| compound | symmetry | method | 4d-projected local density of states at the Fermi level per eV per strontium atom | 4d-projected local density of states at the Fermi level per eV per palladium atom | 4s-projected local density of states at the Fermi level per eV per arsenic atom | 4p-projected local density of states at the Fermi level per eV per arsenic atom |
|---|---|---|---|---|---|---|
| orthorhombic Sr2Pd3As5 | Ibam, no. 72 | r²SCAN | 0.19 | 0.37 | 0.062 | 0.46 |